Calculated properties

Crystal; Space group; Functional; Remark; Formation energy from the elements [eV per atom]
CoFePdNi; P2/m; DFT-PBEsol; -; 0.04
C18H19Br2FeN6O3S2; Cc; r²SCAN+rVV10; doubtful: the run may have ended in a false, metastable or unconverged electronic or spin state; -0.19
Cu3Sn4; P-3m1; PET-OMat-S (machine-learned potential); -; 0.05
CaGaPb; P63/mmc; DFT-r2SCAN; -; -0.52